When triclinic CsRbLi<sub>2</sub>SnO<sub>4</sub> (No. 2) is calculated with M08-SO, the calculated band-gap energy is 6.9 eV. When tetragonal Co<sub>4</sub>CuAl<sub>3</sub> (No. 99) is calculated with r²SCAN, the electronic DOS in a window of about ±0.2 eV centered on the Fermi energy is 0.294 states/eV per atom, the spin polarization ratio near the Fermi energy is -0.87 % and the largest atomic spin magnetic moment is 2.167 μB. When La6InGe2 (P-62m) (on the lattice of La6InSn2) is calculated with LDA, the calculated band-gap energy is 0.0 eV. We ran HSE06 on Rh2I5Br (Cm) (remark: doubtful: it includes the strain energy of another functional's geometry) and found that its heat of formation is -0.6 eV per atom. We ran HSE06 on tetragonal BeNaAgSiSe<sub>4</sub> (No. 82) (I-4 atomic arrangement with 33% mixed pairs) and found that its heat of formation is -0.6 eV per atom. When tetragonal Rb<sub>3</sub>NbO<sub>4</sub> (No. 121) is calculated with PBEsol, the effective mass of electrons is 0.57 m_0. When monoclinic Mn<sub>2</sub>Ag<sub>2</sub>AsS<sub>6</sub> (No. 12) (FM spin arrangement) is calculated with OFR2, the electronic DOS in a window of about ±0.4 eV centered on the Fermi energy is 0.495 states/eV per atom, the spin polarization ratio near the Fermi energy is -38.52 % and the largest atomic spin magnetic moment is 2.235 μB. When Bi4SeS2 (R-3m) is calculated with HSE06, the electronic DOS in a window of about ±0.2 eV centered on the Fermi energy is 0.109 states/eV per atom.